Computed values

tetragonal Sc₂GeSe₄ [I4₁/amd], In on the Ge site, 1 of 4 replaced by MS-PBEl (remark: doubtful: it includes the strain energy of another functional's geometry) => substitution energy -0.56 eV